Simulation summary

crystal & space group & method & density [g/cm³] & mean distance to the nearest neighbour [Å] & lattice constant a [Å] & lattice constant c [Å] & mean distance from the Au site to its 4 nearest neighbours [Å] \\
\hline
ZnAu2AsS4 & I-42m & r²SCAN & 6.274 & 2.390 & 5.496 & 11.61 & 2.479 \\